We ran r2SCAN on rhombohedral Mg2Ti2Ir3 (space group R-3m, #166) and found that its absorption of a small sphere in water (400 to 700 nm) is 12 μm²/μm³ and its absorption of a small sphere in water (700 to 1350 nm) is 5.9 μm²/μm³.
When NbAgGa2 (space group P4/mmm) is calculated with r2SCAN, the absorption of a small sphere in water (400 to 700 nm) is 12 μm²/μm³ and the absorption of a small sphere in water (700 to 1350 nm) is 7.2 μm²/μm³.
We ran r2SCAN on MgRh2In (space group Fm-3m) and found that its absorption of a small sphere in water (400 to 700 nm) is 20 μm²/μm³ and its absorption of a small sphere in water (700 to 1350 nm) is 7.0 μm²/μm³.
We ran r2SCAN on tetragonal CaRhGeSi2 (space group I4mm, #107) and found that its absorption of a small sphere in water (400 to 700 nm) is 17 μm²/μm³ and its absorption of a small sphere in water (700 to 1350 nm) is 5.0 μm²/μm³.
When V4InGeN2 (space group P-6m2) is calculated with r2SCAN, the absorption of a small sphere in water (400 to 700 nm) is 14 μm²/μm³ and the absorption of a small sphere in water (700 to 1350 nm) is 5.1 μm²/μm³.
We ran r2SCAN on orthorhombic Sc3Ir4P4 (space group Immm, #71) and found that its absorption of a small sphere in water (400 to 700 nm) is 9.9 μm²/μm³ and its absorption of a small sphere in water (700 to 1350 nm) is 5.9 μm²/μm³.
When tetragonal La2MgAu3Ga4 (space group P-4m2, #115) is calculated with r2SCAN, the absorption of a small sphere in water (400 to 700 nm) is 19 μm²/μm³ and the absorption of a small sphere in water (700 to 1350 nm) is 6.8 μm²/μm³.
When YCu2Ge (space group Cmcm) is calculated with r2SCAN, the absorption of a small sphere in water (400 to 700 nm) is 14 μm²/μm³ and the absorption of a small sphere in water (700 to 1350 nm) is 6.9 μm²/μm³.
When VRh2Ir (space group Cmcm) is calculated with r2SCAN, the absorption of a small sphere in water (400 to 700 nm) is 5.2 μm²/μm³ and the absorption of a small sphere in water (700 to 1350 nm) is 2.1 μm²/μm³.
When LaPTe (space group Pnma) is calculated with r2SCAN+rVV10, the absorption of a small sphere in water (400 to 700 nm) is 6.2 μm²/μm³ and the absorption of a small sphere in water (700 to 1350 nm) is 2.1 μm²/μm³.
When tetragonal LaGa2Sn (space group P4/mmm, #123) is calculated with r2SCAN, the absorption of a small sphere in water (400 to 700 nm) is 13 μm²/μm³ and the absorption of a small sphere in water (700 to 1350 nm) is 3.2 μm²/μm³.
We ran r2SCAN on tetragonal Ca2AuZn3Al4 (space group P-4m2, #115) and found that its absorption of a small sphere in water (400 to 700 nm) is 17 μm²/μm³ and its absorption of a small sphere in water (700 to 1350 nm) is 6.2 μm²/μm³.